DFT results

crystal, space group, system, functional, result
monoclinic ordered K0.5Na0.5SbS2, C2, "gap: HSE06, wavelength: 589, thickness: 500", HSE06 (with r²SCAN's spin-orbit coupling added), theoretical electronic band gap E_g with SOC included 1.84 eV; theoretical lowest direct gap minus fundamental gap (SOC included) 0.00 eV
cubic PtAlSi, F-43m, -, PBEsol, E_f -0.76 eV atom⁻¹